Within transition-state theory on r2SCAN+rVV10 with PBEsol's prefactor, a single Rh adatom at a B-type step on Rh(111) with 50% Al in the edge row, at every other site (remark: this method missed its lab check on barriers; the adatom is metastable, as it's lower once it enters or rearranges the surface; the slab's magnetism may be an artefact; the added element's arrangement is assumed) is found to have a rate per path of hopping along the step's foot (25 °C) of 46 s⁻¹, a rate per path of hopping along the step's foot (100 °C) of 5900 s⁻¹, a rate per path of hopping along the step's foot (250 °C) of 1.5e+06 s⁻¹ and a rate per path of hopping along the step's foot (400 °C) of 3.2e+07 s⁻¹.
a single Ir adatom at a B step (with a triangular microfacet), with Ru in every second site of its edge, of Ir(111) was studied in transition-state theory on r2SCAN+rVV10 with PBEsol's prefactor (remark: this method missed its lab check on barriers; the slab's magnetism may be an artefact; the added element's arrangement is assumed), where its rate per path of hopping along the step's foot (25 °C) equals 4.5e-05 s⁻¹, its rate per path of hopping along the step's foot (100 °C) equals 0.088 s⁻¹, its rate per path of hopping along the step's foot (250 °C) equals 500 s⁻¹ and its rate per path of hopping along the step's foot (400 °C) equals 60000 s⁻¹.